Task: estimate the r²SCAN+SOC result for MoTaTi<sub>2</sub>W<sub>2</sub> [Amm2, no. 38].
Answer: DOS near E<sub>F</sub> (about ±0.2 eV) 0.985 states/eV per atom